Calculated properties

Q: What does r²SCAN give for Si_B-O_N in c-boron nitride (charge 0, Cs symmetry)?
A: The interatomic distance d_O–B from the defect O, averaged over 2 adjacent B atoms is 1.434 Å, the Si–O bond length at the defect is 1.679 Å and the net spin magnetic moment is 0 μ_B.